Calculated properties

Compound & Space group & Case & Functional & Remark & Result \\
\hline
alpha-quartz SiO2 & P3221 & F on O's site next to Ge on Si's site, charge +1, atom: F with 1 Si at 1.70 Å and 1 Ge at 1.95 Å, part of the defect & HSE06 ΔSCF on r²SCAN geometries & such values missed their lab check, which had only other elements & F 1s XPS chemical shift vs. F on the O site (q = +1) -0.75 eV \\
amorphous HfO2 with 6.7 OH per nm² & - & F atom (bonded to Hf of the surface) of reacted ClF3 (split into ClF (with no bond to the surface) and 2 × F (on Hf)), coverage 0.84 per nm² & HSE06 ΔSCF on r²SCAN+rVV10 geometries & not checked against measurements; one small patch, and a learned potential made the glass; other products may be lower & F 1s XPS chemical shift from gas-phase ClF3 (reference averaged over its chemically distinct F atoms bonded to Cl) -5.03 eV \\
hydroxylated α-Al2O3(0001) surface with 15.3 bridging OH groups per nm² & - & F atom (in F4P; bonded to P; F-P 1.59 Å; one of 2 alike) of reacted PF5 (split into F4HOP (with OH from the slab, with no bond to the surface) and F (on Al)), adsorbed at a surface density of 0.73 × 10¹⁴ per cm² & PBEsol ΔSCF on r²SCAN+rVV10 geometries & not checked against measurements; other products may be lower & F 1s XPS chemical shift from gas-phase PF5 (reference averaged over its chemically distinct F atoms bonded to P) -3.31 eV \\
adsorbate-free Mo(110) & - & F atom (bonded to Mo; one of 2 alike) of intact adsorbed MoF6, adsorbed at a surface density of 0.89 × 10¹⁴ per cm² & RPBE ΔSCF on r²SCAN+rVV10 geometries & not checked against measurements; at best metastable, as a reacted form is lower; a charge-transfer final state, so the main line may lie higher & ΔEB(F 1s) relative to Mo-bonded F in MoF6 gas with the surface's pre-adsorption work function added -4.45 eV \\